Calculated properties

1. Ag at the Σ5 (310)[001] symmetric tilt grain boundary of Rh (fcc), substituting for Rh, 4.38 solute atoms per nm²: LAK + Landauer transport (remark: the same calculation in r2SCAN missed its lab check on pure metals' clean boundaries; the solute changed the boundary's structure; may not be converged) ΔγGB (specific resistance change from the clean GB) 0.071 fΩ m², area-specific resistance 0.573 fΩ m², mean electron reflection probability 57.7 %, area-normalised Landauer conductance, G/A 1.007 ×10¹⁵ S/m²
2. Al at the Σ9 (221)[1-10] symmetric tilt grain boundary in fcc Ir, substituting for Ir, 1.13 solute atoms per nm²: r2SCAN + Landauer transport (remark: this method missed its lab check on pure metals' clean boundaries; may not be converged) ΔγGB (specific resistance change from the clean GB) 0.082 fΩ m², area-specific resistance 0.716 fΩ m², mean electron reflection probability 58.4 %, area-normalised Landauer conductance, G/A 0.8148 ×10¹⁵ S/m²
3. Ti substituting for Al at the Σ5 (310)[001] symmetric tilt grain boundary in L12 Al3Sc, 1.89 solute atoms per nm²: r2SCAN + Landauer transport (remark: this method missed its lab check on pure metals' clean boundaries; what a magnetic solute adds depends strongly on the functional; the functionals differ on the solute's moment; may not be converged) ΔγGB (specific resistance change from the clean GB) 0.080 fΩ m², area-specific resistance 1.87 fΩ m², mean electron reflection probability 52.0 %, area-normalised Landauer conductance, G/A 0.2777 ×10¹⁵ S/m²
4. Ru substituting for Ti at the (011) twin boundary in C54 TiSi2, 3.53 solute atoms per nm², with a the shortest axis and c the longest: LAK + Landauer transport (remark: the same calculation in r2SCAN missed its lab check on pure metals' clean boundaries; the solute hardly binds there; the solute's site lies off the boundary plane; may not be converged) ΔγGB (specific resistance change from the clean GB) 1.93 fΩ m², area-specific resistance 2.75 fΩ m², mean electron reflection probability 62.8 %, area-normalised Landauer conductance, G/A 0.2287 ×10¹⁵ S/m²
5. C solute occupying an interstitial site at a Σ75 (3 -4 0)/(2 -11 10) asymmetric boundary in bcc W, θ = 52.2°, site ranked 96 of 135 from the most stable by a learned potential, 0.66 solute atoms per nm²: LAK + Landauer transport (remark: the same calculation in r2SCAN missed its lab check on pure metals' clean boundaries) ΔγGB (specific resistance change from the clean GB) -0.026 fΩ m², area-specific resistance 1.98 fΩ m², 1 − T̄ for electrons incident from the (3 -4 0) grain (T̄ = mean transmission probability) 58.5 %, 1 − T̄ for electrons incident from the (2 -11 10) grain (T̄ = mean transmission probability) 58.3 %, area-normalised Landauer conductance, G/A 0.2950 ×10¹⁵ S/m²
6. B at the (10-11)[1-210] symmetric tilt grain boundary in hcp Ru, interstitial, 2.53 solute atoms per nm²: PBEsol + Landauer transport (remark: the same calculation in r2SCAN missed its lab check on pure metals' clean boundaries; may not be converged) ΔγGB (specific resistance change from the clean GB) 0.172 fΩ m², area-specific resistance 0.456 fΩ m², mean electron reflection probability 42.4 %, area-normalised Landauer conductance, G/A 0.9301 ×10¹⁵ S/m²
7. S at the Σ5 (001) twist grain boundary in fcc Cu, substituting for Cu, 1.56 solute atoms per nm²: PBEsol + Landauer transport (remark: the same calculation in r2SCAN missed its lab check on pure metals' clean boundaries; the solute changed the boundary's structure; may not be converged) ΔγGB (specific resistance change from the clean GB) 0.202 fΩ m², area-specific resistance 0.362 fΩ m², mean electron reflection probability 28.7 %, area-normalised Landauer conductance, G/A 0.7916 ×10¹⁵ S/m²
8. S substituting for Ni at the Σ5 (210)[001] symmetric tilt grain boundary in CsCl-type NiAl, 5.45 solute atoms per nm²: r2SCAN + Landauer transport (remark: this method missed its lab check on pure metals' clean boundaries; the solute changed the boundary's structure; may not be converged) ΔγGB (specific resistance change from the clean GB) 1.06 fΩ m², area-specific resistance 1.88 fΩ m², mean electron reflection probability 65.6 %, area-normalised Landauer conductance, G/A 0.3496 ×10¹⁵ S/m²
9. Mg_Mo at the (112)[1-10] STGB in C11b MoSi2, 1.22 solute atoms per nm²: r2SCAN + Landauer transport (remark: this method missed its lab check on pure metals' clean boundaries; the functionals differ widely on the added resistance; may not be converged; sensitive to the cell, as the crystal has few channels) ΔγGB (specific resistance change from the clean GB) -0.3 fΩ m², area-specific resistance 14.6 fΩ m², mean electron reflection probability 65.4 %, area-normalised Landauer conductance, G/A 0.04491 ×10¹⁵ S/m²
10. O at the asymmetric 61.9° grain boundary (1 -5 5)/(-7 -1 1) (Σ17) in bcc Mo, lowest arrangement found, 2.82 solute atoms per nm²: PBEsol + Landauer transport (remark: the same calculation in r2SCAN missed its lab check on pure metals' clean boundaries; the solute changed the boundary's structure; a lower structure may exist) ΔγGB (specific resistance change from the clean GB) 0.186 fΩ m², area-specific resistance 1.08 fΩ m², 1 − T̄ for electrons incident from the (1 -5 5) grain (T̄ = mean transmission probability) 56.3 %, 1 − T̄ for electrons incident from the (-7 -1 1) grain (T̄ = mean transmission probability) 58.5 %, area-normalised Landauer conductance, G/A 0.5295 ×10¹⁵ S/m²
11. S-for-Si substitution at the (110) twin boundary of MnP-structure NiSi, 2.94 solute atoms per nm²: LAK + Landauer transport (remark: the same calculation in r2SCAN missed its lab check on pure metals' clean boundaries; may not be converged) ΔγGB (specific resistance change from the clean GB) 0.49 fΩ m², area-specific resistance 1.68 fΩ m², mean electron reflection probability 50.1 %, area-normalised Landauer conductance, G/A 0.2991 ×10¹⁵ S/m²
12. Cl substituting for Cu at the (211) twin boundary in θ-CuAl2, 2.71 solute atoms per nm²: r2SCAN + Landauer transport (remark: this method missed its lab check on pure metals' clean boundaries; may include another fault beside the boundary; the solute changed the boundary's structure; may not be converged) ΔγGB (specific resistance change from the clean GB) 0.161 fΩ m², area-specific resistance 1.07 fΩ m², mean electron reflection probability 50.6 %, area-normalised Landauer conductance, G/A 0.4705 ×10¹⁵ S/m²
13. Σ3 (112) symmetric tilt grain boundary about the [1-10] axis in CsCl-type RuAl, with Cu substituting for Al, 2.29 solute atoms per nm²: LAK + Landauer transport (remark: the same calculation in r2SCAN missed its lab check on pure metals' clean boundaries; a lower, rearranged form isn't counted; may not be converged) ΔγGB (specific resistance change from the clean GB) 0.169 fΩ m², area-specific resistance 0.866 fΩ m², mean electron reflection probability 54.2 %, area-normalised Landauer conductance, G/A 0.6254 ×10¹⁵ S/m²